When amorphous Zr-Ir-Ta alloy (26 at.% Ir and 17 at.% Ta, balance Zr) is calculated with r2SCAN (remark: a learned potential made the glass; this method failed its lab check), the total thermal conductivity (100 K) is 1.90 W/(m K), the total thermal conductivity (150 K) is 2.69 W/(m K), the total thermal conductivity (200 K) is 3.47 W/(m K), the total thermal conductivity (250 K) is 4.24 W/(m K), the total thermal conductivity (400 K) is 6.56 W/(m K) and the total thermal conductivity (500 K) is 8.15 W/(m K).